Calculated properties

DFT-r2SCAN predicts that the osmium ruthenium nitride OsRuN4 in Pmn2_1, No. 31 (2 + 2 superlattice) has a mean distance from Os to its 6 nearest neighbours of 2.078 Å.